{"formula": "amorphous In-Ga-Zn oxide (In:Ga:Zn = 5:1:6)", "case": "In atom (bonded to 6 O; to 5 O without the defect; 2.75 Å from the defect) at interstitial H (charge -1; as a hydroxyl; nearest metals Zn at 2.4 Å, Zn at 2.5 Å, Zn at 2.5 Å, Ga at 2.7 Å and In at 2.8 Å)", "xc": "LAK on r2SCAN geometries", "remark": "such values missed their lab check, which had only other elements; a learned potential made the glass; it may ionize in a larger cell; metals trap two of the electrons, and in HSE06 such forms are almost never as stable as charge +1; includes a lasting rearrangement of the glass", "quadrupole coupling C_Q of ¹¹⁵In [MHz]": -148}